Calculated properties

Crystal	Space group	System	Method	Hole mass in HSE06, in the lightest direction [mₑ]	Hole mass in HSE06, in the heaviest direction [mₑ]	Assured density-of-states mass of the holes in HSE06 [mₑ]	Complexity factor of the holes in HSE06	Assured complexity factor of the holes in HSE06	Least vertical distance from the holes' band to the next, near its edge, in HSE06 [eV]
Be2Ge2AsP3	C2	carriers: holes	HSE06 hybrid DFT	0.24	0.86	0.44	1.2	1.2	0.03